Compound & Space group & Method & Remark & Mixing energy relative to PtSTe and PtSeTe in the P-3m1 structure [meV atom⁻¹] \\
\hline
Pt2SeSTe2 & P3m1 & rev-vdW-DF2 & doubtful: it includes the strain energy of another functional's geometry & 4.062 \\
Pt$_{6}$SeS$_{5}$Te$_{6}$ & P31m, trigonal & DFT-r2SCAN & doubtful: it includes the strain energy of another functional's geometry & 0.120 \\